Simulation summary

HSE run on 4H-SiC in #186, Au at the Si position, 4H polytype, charge -2, spin 1/2, on the hexagonal site of Si, about Cs symmetry, nucleus: Au with 4 C at 2.14 to 2.17 Å, part of the defect and with the most spin (remark: transition-metal guests' couplings missed their lab check; the orbital term is left out, and may be large) finished: ¹⁹⁷Au principal hyperfine coupling constant of smallest magnitude = -23.7 MHz, ¹⁹⁷Au principal hyperfine coupling constant of intermediate magnitude = -74.9 MHz, largest-magnitude principal value of the ¹⁹⁷Au hyperfine tensor = -96.6 MHz, core contribution to the ¹⁹⁷Au Fermi-contact term (A_1c) = -25.1 MHz